Calculated properties

r2SCAN+rVV10 gives the etch step (*Si)(*SiH)2SiH + HF(g) → (*Si)(*SiH)SiHF + *SiH2 (HF breaking the Si-Si chain bond) on H-terminated Si(110) (one H per surface Si atom) (in-plane cell area of 1.25 nm²) (remark: this method missed its lab check on barriers) an activation energy Ea with respect to the adsorbed reactant state of 1.90 eV, an ETS (relative to separated reactants) of 1.74 eV and a backward barrier of 1.97 eV.
r2SCAN+rVV10 gives the etch step (*O)GeF3 + H2O(g) → *OH + GeF3(OH)(g) (H2O breaking the last Ge-O back bond; once the site has reacted with 2 HF; Ge in place of the reacting Si atom; the site also has a dative bond to *OH) on OH-terminated SiO₂(101) (α-cristobalite, single silanols, 4.9 OH nm⁻²) (in-plane cell area of 1.63 nm²) (remark: this method missed its lab check on barriers) an activation energy Ea with respect to the adsorbed reactant state of 1.08 eV, an ETS (relative to separated reactants) of 0.08 eV, a reverse barrier from the adsorbed products of 0.71 eV and a maximum energy increase from any state to any later state along the reaction path, counting desorption of 1.29 eV.